Computed values

- protonolysis channel of the gas-phase NbF<sub>5</sub> + HN(CH<sub>3</sub>)<sub>2</sub> reaction leading to Nb(N(CH<sub>3</sub>)<sub>2</sub>)F<sub>4</sub> + HF: ωB97M-V//ωB97X-D3(BJ) (remark: this method missed its lab check on activation energies; the saddle lies below the separated products) Δ‡H at 298 K (singlet PES, referenced to separated reactants) 36.9 kJ/mol
- gas-phase reaction SiEt(NMe2)3 → SiH(NMe2)3 + C2H4: r²SCAN-D4//PBE0-D3(BJ) (remark: not checked against measurements) ΔH^‡(298 K), single step 340.7 kJ/mol
- gas-phase reaction VCp2 + HF → VCpF + CpH: CCSD(T)//PBE0-D3(BJ) (remark: not checked against measurements; the saddle lies below the separated products; the barrier from the reactants' complex may be much higher) Δ‡H (one step, 298 K, from separated reactants) 80.3 kJ/mol
- gas-phase reaction SiH3(NiPr2) → SiH(NiPr2) + H2: ωB97M(2)//PBE0-D3(BJ) (remark: the same calculation in ωB97M-V missed its lab check) ΔH^‡(298 K), single step 258.4 kJ/mol
- the gas-phase reaction InEt3 + NH3 → InEt2(NH2) + C2H6: ωB97M(2)//PBE0-D3(BJ) (remark: not checked against measurements; the barrier from the reactants' complex may be much higher) Δ‡H (one step, 298 K, from separated reactants) 63.8 kJ/mol
- gas-phase reaction In(vinyl)Cl2 → InHCl2 + C2H2: CCSD(T)//PBE0-D3(BJ) (remark: not checked against measurements) ΔH^‡(298 K), single step 259.0 kJ/mol
- gas-phase proton-transfer reaction SiCl(CH<sub>3</sub>)<sub>3</sub> + CH<sub>3</sub>OH → SiCl(CH<sub>3</sub>)<sub>2</sub>(OCH<sub>3</sub>) + CH<sub>4</sub>: PBE0-D3(BJ)//ωB97X-D3(BJ) (remark: the same calculation in ωB97M-V missed its lab check on activation energies) Δ‡H at 298 K (singlet PES, referenced to separated reactants) 151.1 kJ/mol
- gas-phase reaction Hf(CH3)2Cp2 + Si(OH)(NH2)3 → Hf(OSi(NH2)3)(CH3)2Cp + CpH, second reactant: a molecular model of a silanol on nitride; surface modeled: silicon nitride: ωB97M-V//ωB97X-D3(BJ) (remark: not checked against measurements; part of the path wasn't followed, so the barrier may be higher) Δ‡H at 298 K (singlet PES, referenced to separated reactants) 62.2 kJ/mol
- gas-phase ligand-exchange reaction WCl<sub>6</sub> + SiH<sub>2</sub>Cl<sub>2</sub> → WHCl<sub>5</sub> + SiHCl<sub>3</sub>: ωB97M-V//ωB97X-D3(BJ) (remark: not checked against measurements) Δ‡H at 298 K (singlet PES, referenced to separated reactants) 83.2 kJ/mol
- gas-phase reaction SnCl3(NiPr2) → SnHCl3 + iPrN=CMe2: ωB97M(2)//PBE0-D3(BJ) (remark: not checked against measurements) ΔH^‡(298 K), single step 210.2 kJ/mol
- gas-phase proton-transfer reaction SnCl<sub>2</sub> + HCOOH → Sn(HCOO)Cl + HCl: PBE0-D3(BJ)//ωB97X-D3(BJ) (remark: the same calculation in ωB97M-V missed its lab check on activation energies; the saddle lies below the separated products) Δ‡H at 298 K (singlet PES, referenced to separated reactants) 0.6 kJ/mol
- gas-phase reaction Si(nPr)(OMe)3 → SiH(nPr)(OMe)2 + HCHO: ωB97M-V//PBE0-D3(BJ) (remark: not checked against measurements) ΔH^‡(298 K), single step 300.8 kJ/mol, ΔG‡ (298 K, 1 bar), one step 309 kJ/mol, ΔG‡ (500 K, 1 bar), one step 312 kJ/mol, ΔG‡ (700 K, 1 bar), one step 314 kJ/mol
- the gas-phase reaction As(OMe)3 + NH3 → As(NH2)(OMe)2 + MeOH: CCSD(T)//PBE0-D3(BJ) (remark: not checked against measurements; the barrier from the reactants' complex may be much higher) Δ‡H (one step, 298 K, from separated reactants) 133.2 kJ/mol
- exchange reaction MoO<sub>2</sub>Cl<sub>2</sub>(g) + SiH<sub>3</sub>N(CH<sub>3</sub>)<sub>2</sub>(g) → MoO<sub>2</sub>(N(CH<sub>3</sub>)<sub>2</sub>)Cl(g) + SiH<sub>3</sub>Cl(g): PW6B95-D3(BJ)//ωB97X-D3(BJ) (remark: not checked against measurements) Δ‡H at 298 K (singlet PES, referenced to separated reactants) 15.1 kJ/mol
- gas-phase reaction cyclo[CH2CHCHCH2CHCHCHCH] → cyclo[CHCHCHCHCHCHCHCH] + H2: r²SCAN+rVV10//PBE0-D3(BJ) (remark: the same calculation in ωB97M-V missed its lab check on main-group barriers) ΔH‡_298 (single step) 263.2 kJ/mol
- gas-phase reaction TaCl4(NiPr2) → TaCl4(NHiPr) + propene: ωB97M(2)//PBE0-D3(BJ) (remark: not checked against measurements) ΔH^‡(298 K), single step 192.0 kJ/mol
- gas-phase abstraction Ru(PhEt)(chd) + CH3 → Ru(cyclo[C(CH2CH2)CHCHCHCHCH])(chd) + CH4, PhEt: ethylbenzene, chd: 1,3-cyclohexadiene: PBE0-D3(BJ)//ωB97X-D3(BJ) (remark: the same calculation in ωB97M-V missed its lab check on activation energies) activation enthalpy at 298 K relative to the separated reactants on the doublet surface 39.2 kJ/mol
- gas-phase reaction SiMe(OMe)3 + H2O → SiMe(OH)(OMe)2 + MeOH: CCSD(T)//PBE0-D3(BJ) (remark: not checked against measurements; the barrier from the reactants' complex may be much higher) Δ‡H (one step, 298 K, from separated reactants) 98.7 kJ/mol
- gas-phase reaction GaH2(OH) → GaH + H2O: PBE0-D3(BJ) (remark: not checked against measurements) ΔH^‡(298 K), single step 231.6 kJ/mol, activation entropy ΔS‡ at T = 298 K and p = 1 bar for a single step 10 J/(mol K)
- gas-phase reaction HfF4 + H2O → HfF3(OH) + HF: ωB97M(2)//PBE0-D3(BJ) (remark: not checked against measurements; the saddle lies below the separated products; the barrier from the reactants' complex may be much higher) Δ‡H (one step, 298 K, from separated reactants) 1.6 kJ/mol
- the gas-phase reaction Ru(acac)3 → Ru(acac)2(CH3) + CH3C(O)CHCO, acac: acetylacetonate: r²SCAN+rVV10//ωB97M-V (remark: the same calculation in ωB97M-V missed its lab check on main-group barriers; the saddle lies below the separated products; a bond opens before this saddle, over an unknown barrier) ΔH‡_298 (single step) 204.5 kJ/mol
- gas-phase reaction RuCp(dmpd) + H2 → Ru(dmpd)H + CpH, dmpd: 2,4-dimethylpentadienyl: ωB97M-V//PBE0-D3(BJ) (remark: not checked against measurements; the saddle lies below the separated products; oxidative addition wasn't searched) Δ‡H (one step, 298 K, from separated reactants) 196.4 kJ/mol, ΔG‡ (298 K, 1 bar), one step, relative to separated reactants 232 kJ/mol, ΔG‡ (500 K, 1 bar), one step, relative to separated reactants 256 kJ/mol, ΔG‡ (700 K, 1 bar), one step, relative to separated reactants 281 kJ/mol
- gas-phase abstraction Cu(acac)2 + CH3 → Cu(CH3C(O)CHC(CH2)O)(acac) + CH4, acac: acetylacetonate: PW6B95-D3(BJ)//ωB97X-D3(BJ) (remark: the same calculation in ωB97M-V missed its lab check on activation energies) Δ‡H at 298 K (triplet PES, referenced to separated reactants) 28.5 kJ/mol
- gas-phase reaction SiH3(OEt) → SiH2 + EtOH: CCSD(T)//PBE0-D3(BJ) (remark: not checked against measurements) ΔH^‡(298 K), single step 319.4 kJ/mol